Formula  Case  Method  Remark  Segregation energy from its most stable site in bulk Ir (negative if bound) (most stable site) [eV]
Sn segregated at the fcc Ir Σ5 (310)[001] symmetric tilt GB  solute concentration per unit boundary area: 1.07 nm⁻²  DFT (PBEsol)  the same calculation in r2SCAN missed its lab check  -1.25